Calculated properties

crystal; space group; method; DOS near E_F (about ±0.2 eV) [states/eV per atom]; mean Fermi velocity ⟨v_F⟩ [10⁵ m/s]; Hill-averaged shear modulus G_H [GPa]; polycrystalline Young's modulus (Hill) [GPa]; elastic stiffness coefficient c11 [GPa]; elastic stiffness coefficient c12 [GPa]
rhombohedral Sc2SnTe; R3m; PBEsol; 0.545; 3.167; 20.14; 54.53; 75.07; 45.77